SnS-type SnSiSeTe monolayer with an upper Si–Se sublayer and a lower Sn–Te sublayer, paraelectric reference structure, lattice constants of the ferroelectric phase / r²SCAN+rVV10 (remark: not checked against measurements; the gap closes away from the polar form, so it's sensitive to the k-mesh) / E − E_polar: 876.47 meV per 4-atom cell